[DFT (PBEsol)] single Mo adatom on 1 ML pseudomorphic Mo/W(110) (remark: not checked against measurements; the added element's arrangement is assumed): hopping diffusion barrier in the easiest direction = 0.633 eV
[LAK on r²SCAN geometries] a-In–Ga–Zn–O with cation ratio In:Ga:Zn = 1:1:4, O atom (bonded to 1 In and 3 Zn at 1.94 to 2.13 Å), defect-free, quenched sample 4 (remark: such values missed their lab check; a learned potential made the glass): quadrupole coupling C_Q of ¹⁷O = -3.09 MHz
[RPBE//r²SCAN+rVV10] Si(111) with every top Si atom bearing a single F, etch step (*Si)3SiF + ClF(g) → (*Si)2SiF2 + *SiCl (ClF breaking the Si-Si back bond), 1.15 nm² cell (remark: not checked against measurements; a ligand bridges two atoms, which the equation doesn't show; other bonds change too): reaction energy (from the separated reactants to the product) = -1.44 eV
[r2SCAN meta-GGA] a-In–Ga–Zn–O with cation ratio In:Ga:Zn = 3:2:1, H atom (neighbours In at 1.73 Å (which has 4 O); nearest O at 2.56 and 2.73 Å) at interstitial H (charge -1; as H on metal; nearest metals In at 1.7 Å, Zn at 2.8 Å, In at 3.1 Å, Ga at 3.2 Å and Ga at 3.2 Å) (remark: such values missed their lab check, which had only other elements; a learned potential made the glass; usually not the lowest form at this charge): quadrupole coupling C_Q of ²H = 0.060 MHz, field-gradient asymmetry η = 0.03